First-principles data

At the GGA-PBEsol level, Ga-site Rh in wurtzite gallium mononitride (charge state +2) (remark: from a small supercell, whose images affect the defect strongly) shows an on-site force constant of Rh along the softest direction of 18.2 eV/Å², a Rh self-force constant in the principal direction of intermediate stiffness of 20.4 eV/Å² and a maximum principal value of the onsite force-constant tensor Φii of the rhodium atom of 20.4 eV/Å².